First-principles data

CuPbO2 (space group No. 99), 3 GPa by DFT-PBEsol (remark: doubtful) → density of states within about 0.2 eV of the Fermi level 0.315 states/eV per atom
Hf3W3Zr2C4 (space group No. 156), +3.6% (0001) biaxial strain by DFT-PBEsol → strain normal to the (0001) plane -2.252 %
Ge2HfSnO6 (space group No. 123) by DFT-PBE → volume 13.5 Å³/atom
Co4Pd (space group No. 63), uniaxial strain ∥ [100]: -3% by DFT-PBE → longest distance from Co to its first shell of neighbours 2.825 Å, mean transverse strain 0.953 %